Calculated properties

crystal & case & theory & result \\
\hline
the third transition state in the aqueous cleavage of the Si-N bond of Si(CH3)2(NH2)-NHSiH3 (a cluster model of SiCN) by HF & 3 further explicit waters, etchant at 1 mol/L, associative path; at this point: Si-N breaks and H transfer & B3LYP-D4/C-PCM & Si-N distance (bond to the leaving group) 2.200 Å; magnitude of the imaginary frequency 933 cm-1 \\
first transition structure in the reaction where H$_{2}$SO$_{4}$ cleaves the Si–N bond of SiF$_{3}$–NHSiH$_{3}$ (a molecular model of silicon nitride) in water & 3 further explicit waters, etchant at 1 mol/L, its parts already together, associative path; at this point: Si-O forms & B3LYP-D4/C-PCM & Si-N distance (bond to the leaving group) 1.703 Å; magnitude of the imaginary frequency 128 cm-1; Si-O distance (forming bond) 2.271 Å; angle between the forming bond and the bond to the leaving group 80 degrees \\
first transition state in the aqueous cleavage of the Si-N bond of Si(NH2)3-NHSiH3 (a cluster model of silicon nitride) by acetic acid & 3 further explicit waters, etchant at 1 mol/L, associative path; at this point: Si-O forms and H transfer & B3LYP-D4/C-PCM & Si-N distance (bond to the leaving group) 1.713 Å; magnitude of the imaginary frequency 126 cm-1; Si-O distance (forming bond) 2.379 Å; angle between the forming bond and the bond to the leaving group 88 degrees \\
intermediate in the aqueous cleavage of the Si-N bond of Si(OH)3-NH2 (a cluster model of silicon nitride) by water (helped by H2PO4⁻) & 3 further explicit waters, etchant at 1 mol/L, associative path; at this point: adduct & B3LYP-D4/C-PCM & Si-N distance (bond to the leaving group) 1.981 Å \\
third intermediate in the aqueous cleavage of the Si-N bond of Si(NH2)2F-NHSiH3 (a cluster model of silicon nitride) by water (helped by H3PO4) & 3 further explicit waters, etchant at 1 mol/L, associative path; at this point: adduct & B3LYP-D4/C-PCM & Si-N distance (bond to the leaving group) 1.796 Å \\
seventh transition state in the aqueous cleavage of the Si-N bond of Si(NH2)2F-NHSiH3 (a cluster model of silicon nitride) by water (helped by NH4⁺) & 3 further explicit waters, etchant at 1 mol/L, associative path; at this point: Si-N breaks & B3LYP-D4/C-PCM & Si-N distance (bond to the leaving group) 2.707 Å; magnitude of the imaginary frequency 86 cm-1 \\
second transition state in the aqueous cleavage of the Si-N bond of Si(OH)3-NHSi(CH3)3 (a cluster model of SiCN) by acid hydrolysis with H3O⁺ & 3 further explicit waters, etchant at 1 mol/L, associative path; at this point: Si-N breaks and 2 H transfers & B3LYP-D4/C-PCM & Si-N distance (bond to the leaving group) 2.392 Å; magnitude of the imaginary frequency 149 cm-1 \\
sixth intermediate in the aqueous cleavage of the Si-N bond of Si(NH2)2F-NHSiH3 (a cluster model of silicon nitride) by water (helped by HF) & 3 further explicit waters, etchant at 1 mol/L, associative path; at this point: adduct & B3LYP-D4/C-PCM & Si-N distance (bond to the leaving group) 1.955 Å \\
the reactant complex of the gas-phase reaction HN(CH3)2 + Si(OH)3(Si(OH)3) → SiH(OH)3 + Si(OH)3(N(CH3)2) & singlet; second reactant: a molecular model of an oxygen vacancy, which is an Si-Si bond; surface modeled: silica & ωB97X-D3(BJ) & Si-N distance (bond that the reaction forms) 3.61 Å; Si-N Mayer bond order (bond that the reaction forms) 0.00 \\
second transition structure along the aqueous pathway for H$_{3}$PO$_{4}$-facilitated Si–N scission by water in SiCN modeled as a Si(NH$_{2}$)$_{3}$-NHSi(CH$_{3}$)$_{3}$ cluster & 3 further explicit waters, etchant at 1 mol/L, associative path; at this point: 2 H transfers & B3LYP-D4/C-PCM & Si-N distance (bond to the leaving group) 1.747 Å; magnitude of the imaginary frequency 983 cm-1 \\
reactant adduct in the vapor-phase ligand-exchange step SiH$_{3}$N(CH$_{3}$)$_{2}$ + BH$_{3}$ → SiH$_{4}$ + BH$_{2}$N(CH$_{3}$)$_{2}$ & singlet state & ωB97X-D3(BJ) & Si-N distance (bond that the reaction breaks) 1.80 Å; Si-N Mayer bond order (bond that the reaction breaks) 0.89; B-H distance (bond that the reaction breaks) 1.22 Å; B-H Mayer bond order (bond that the reaction breaks) 0.95; Si-H distance (bond that the reaction forms) 2.88 Å; Si-H Mayer bond order (bond that the reaction forms) 0.00 \\
first intermediate in the aqueous cleavage of the Si-N bond of Si(NH2)2F-NHSiH3 (a cluster model of silicon nitride) by OH⁻ with N(CH3)4⁺ & 3 further explicit waters, etchant at 1 mol/L, its parts already together, associative path; at this point: adduct & B3LYP-D4/C-PCM & Si-N distance (bond to the leaving group) 1.755 Å; Si-O distance (new bond) 1.784 Å; angle between the new bond and the bond to the leaving group 94 degrees \\
the fifth transition state in the aqueous cleavage of the Si-N bond of Si(NH2)2F-NHSiH3 (a cluster model of silicon nitride) by HF2⁻ & 1 further explicit water, etchant at 1 mol/L, associative path; at this point: H transfer & B3LYP-D4/C-PCM & Si-N distance (bond to the leaving group) 2.046 Å; magnitude of the imaginary frequency 1009 cm-1 \\
the intermediate in the aqueous cleavage of the Si-N bond of SiH(OH)2-NHSiH3 (a cluster model of silicon nitride) by H3PO4 & 3 further explicit waters, etchant at 1 mol/L, associative path; at this point: adduct & B3LYP-D4/C-PCM & Si-N distance (bond to the leaving group) 2.020 Å \\
third intermediate in the aqueous cleavage of the Si-N bond of Si(NH2)3-NHSiH3 (a cluster model of silicon nitride) by water (helped by H3PO4) & 3 further explicit waters, etchant at 1 mol/L, associative path; at this point: adduct & B3LYP-D4/C-PCM & Si-N distance (bond to the leaving group) 1.729 Å; Si-O distance (new bond) 1.665 Å; angle between the new bond and the bond to the leaving group 119 degrees \\
third intermediate in the aqueous cleavage of the Si-N bond of Si(NHSiH3)F2-NHSiH3 (a cluster model of silicon nitride) by water & 3 further explicit waters, in pure water, associative path; at this point: adduct & B3LYP-D4/C-PCM & Si-N distance (bond to the leaving group) 2.017 Å; Si-O distance (new bond) 1.658 Å; angle between the new bond and the bond to the leaving group 85 degrees \\
second intermediate in the aqueous cleavage of the Si-N bond of Si(NH2)3-NHSi(NH2)3 (a cluster model of silicon nitride) by water & 3 further explicit waters, in pure water, associative path; at this point: adduct & B3LYP-D4/C-PCM & Si-N distance (bond to the leaving group) 2.049 Å; Si-O distance (new bond) 1.606 Å; angle between the new bond and the bond to the leaving group 93 degrees \\
the third transition state in the aqueous cleavage of the Si-N bond of Si(NH2)(OH)2-NH2 (a cluster model of silicon nitride) by HF with H3O⁺ & 3 further explicit waters, etchant at 1 mol/L, its parts already together, associative path; at this point: Si-F forms and 3 H transfers & B3LYP-D4/C-PCM & Si-N distance (bond to the leaving group) 1.942 Å; magnitude of the imaginary frequency 188 cm-1; Si-F distance (forming bond) 2.315 Å; angle between the forming bond and the bond to the leaving group 81 degrees \\
fifth intermediate in the aqueous cleavage of the Si-N bond of Si(NH2)F2-NH2 (a cluster model of silicon nitride) by F⁻ & 3 further explicit waters, etchant at 1 mol/L, associative path; at this point: adduct & B3LYP-D4/C-PCM & Si-N distance (bond to the leaving group) 1.926 Å; Si-O distance (new bond) 1.742 Å; angle between the new bond and the bond to the leaving group 87 degrees \\
reactant complex of the gas-phase reaction Si(CH3)3(N(CH3)2) + Si(OH)(NH2)3 → Si(CH3)3(OSi(NH2)3) + HN(CH3)2 & singlet; second reactant: a molecular model of a silanol on nitride; surface modeled: silicon nitride & ωB97X-D3(BJ) & Si-N distance (bond that the reaction breaks) 1.76 Å; Si-N Mayer bond order (bond that the reaction breaks) 0.94; H-O distance (bond that the reaction breaks) 0.99 Å; H-O Mayer bond order (bond that the reaction breaks) 0.89; Si-O distance (bond that the reaction forms) 3.71 Å; Si-O Mayer bond order (bond that the reaction forms) 0.00 \\
first intermediate in the aqueous cleavage of the Si-N bond of Si(OH)3-NHSiH3 (a cluster model of silicon nitride) by HO2⁻ (keeping its O-O bond) & 3 further explicit waters, etchant at 1 mol/L, associative path; at this point: adduct & B3LYP-D4/C-PCM & Si-N distance (bond to the leaving group) 1.744 Å \\
second intermediate in the aqueous cleavage of the Si-N bond of Si(NH2)3-NHSiF3 (a cluster model of silicon nitride) by acid hydrolysis with H3O⁺ & 3 further explicit waters, etchant at 1 mol/L, associative path; at this point: adduct & B3LYP-D4/C-PCM & Si-N distance (bond to the leaving group) 1.764 Å; Si-O distance (new bond) 1.658 Å; angle between the new bond and the bond to the leaving group 110 degrees \\
first transition state in the aqueous cleavage of the Si-N bond of SiF3-N(SiH3)2 (a cluster model of silicon nitride) by water (helped by NH4⁺) & 3 further explicit waters, etchant at 1 mol/L, associative path; at this point: Si-O forms & B3LYP-D4/C-PCM & Si-N distance (bond to the leaving group) 1.692 Å; magnitude of the imaginary frequency 122 cm-1; Si-O distance (forming bond) 2.311 Å; angle between the forming bond and the bond to the leaving group 88 degrees \\
INT2 on the aqueous-phase pathway for Si–N bond breaking by HF in the Si(NHSiH$_{3}$)(OH)$_{2}$-NHSiH$_{3}$ cluster model of silicon nitride & 3 further explicit waters, etchant at 1 mol/L, associative path; at this point: adduct & B3LYP-D4/C-PCM & Si-N distance (bond to the leaving group) 2.034 Å; Si-F distance (new bond) 1.711 Å; angle between the new bond and the bond to the leaving group 175 degrees \\